{"compound": "InGaZnO4", "space_group": "P2/m", "system": "N on O's site next to a vacancy of In, Ga and Zn ordered in rows, charge -1, spin 1/2, on the In site with 6 O at a mean 2.19 Å and the O site with 1 Ga and 3 In at a mean 2.15 Å, about C1 symmetry, nucleus: Zn with 4 O at 1.93 to 2.10 Å, 2.92 Å from the atom with the most spin", "method": "r2SCAN on HSE06 geometries", "remark": "this charge is never the stable one; the isotropic part lacks core polarization", "isotropic ⁶⁷Zn hyperfine coupling a [MHz]": -2.03, "axial ⁶⁷Zn hyperfine coupling b (A∥ = a + 2b) [MHz]": 0.35}
{"compound": "wurtzite zinc oxide", "system": "(Ag_Zn + Va_O) complex, charge +2, spin 1/2, about Cs symmetry, nucleus: Zn with 4 O at 1.96 to 1.98 Å, 3.52 Å from the atom with the most spin", "method": "hybrid DFT (HSE06)", "remark": "the isotropic part lacks core polarization", "isotropic ⁶⁷Zn hyperfine coupling a [MHz]": -5.81, "axial ⁶⁷Zn hyperfine coupling b (A∥ = a + 2b) [MHz]": 0.98}
{"compound": "zinc blende Si0.5Ge0.5", "system": "Zn_Si, an ordered alloy, charge 0, spin 1, about C3v symmetry, nucleus: Zn with 4 Ge at 2.37 to 2.46 Å, part of the defect, 2.46 Å from the atom with the most spin", "method": "r2SCAN on HSE06 geometries", "remark": "probably depends on the cell's size; rough, as it's sensitive to the k-mesh; the isotropic part lacks core polarization", "isotropic ⁶⁷Zn hyperfine coupling a [MHz]": -8.24, "axial ⁶⁷Zn hyperfine coupling b (A∥ = a + 2b) [MHz]": -2.87}
{"compound": "rutile SnO2", "space_group": "P42/mnm", "system": "N on O's site next to Zn on Sn's site, charge -2, spin 1/2, about C2v symmetry, nucleus: Zn with 1 N at 2.06 Å and 5 O at 2.06 to 2.14 Å, part of the defect, 2.06 Å from the atom with the most spin", "method": "PBEsol on HSE06 geometries", "remark": "the isotropic part lacks core polarization", "isotropic ⁶⁷Zn hyperfine coupling a [MHz]": -18.4, "axial ⁶⁷Zn hyperfine coupling b (A∥ = a + 2b) [MHz]": -1.12}